Computed values

Within DFT (r2SCAN), a Mn substitutional on Lu in fergusonite LuNbO<sub>4</sub> [#15] (1 out of 4) is found to have an energy of substitution of 6.39 eV.
The (101) face of ScAgTe<sub>2</sub> [#113] (15.1 Å thick film) was studied in DFT-PBEsol, where its E<sub>vac</sub> − E<sub>CBM</sub> equals 4.35 eV.
Within DFT-PBEsol, SrCO3 [Ama2] (remark: doubtful) is found to have a harmonic average of the effective mass of holes over crystal directions of 3.224 m_e.
Within DFT (r2SCAN), the (010) surface of Nb5Te [Cmmm] (20.6 Å film) is found to have a surface energy per unit area of 2.88 J/m².